{"compound": "zinc silicate-V", "system": "cobalt at the silicon position, 1 in 4", "method": "DFT-PBEsol", "net spin magnetisation per cell [Bohr magnetons]": 5, "highest spin moment of any atom [Bohr magnetons]": 2.852}
{"compound": "PtS", "space_group": "P42/mmc", "system": "Rh substituting for Pt, 1 in 16", "method": "mBEEF", "net spin magnetisation per cell [Bohr magnetons]": 1, "highest spin moment of any atom [Bohr magnetons]": 0.696}
{"compound": "magnesium peroxide (MgO2)", "space_group": "Pa-3", "system": "lithium at the magnesium position, 1 in 16", "method": "DFT-PBEsol", "net spin magnetisation per cell [Bohr magnetons]": 0.998, "highest spin moment of any atom [Bohr magnetons]": 0.061}
{"compound": "CaB2N4H16", "space_group": "C2/m", "system": "Cd substituting for B, 1 in 6", "method": "rVV10", "net spin magnetisation per cell [Bohr magnetons]": 1, "highest spin moment of any atom [Bohr magnetons]": 0.306}
{"compound": "GaS", "space_group": "R-3m", "system": "Ti substituting for Ga, 25% Ti", "method": "rVV10", "remark": "doubtful: the moment doesn't fit the electron count, so bands are partly filled on this k-mesh", "net spin magnetisation per cell [Bohr magnetons]": 0.549, "highest spin moment of any atom [Bohr magnetons]": 0.340}
{"compound": "TlGaF6", "space_group": "R-3", "system": "Hg substituting for Tl, 1 in 4", "method": "PBEsol+SOC", "net spin magnetisation per cell [Bohr magnetons]": 0.972, "highest spin moment of any atom [Bohr magnetons]": 0.277, "maximum absolute m_orb over all atomic sites [Bohr magnetons]": 0.130}
{"compound": "wurtzite-stannite Cu2ZnGeS4", "space_group": "Pmn21", "system": "V substituting for Zn, 1 in 4", "method": "r2SCAN+D3(BJ)-ATM", "net spin magnetisation per cell [Bohr magnetons]": 3, "highest spin moment of any atom [Bohr magnetons]": 2.359}
{"compound": "strontium gallate (SrGa2O4)", "space_group": "Ama2", "system": "nitrogen at the oxygen position (site 1 of 3), 1 in 24", "method": "DFT-PBEsol", "net spin magnetisation per cell [Bohr magnetons]": 1, "highest spin moment of any atom [Bohr magnetons]": 0.593}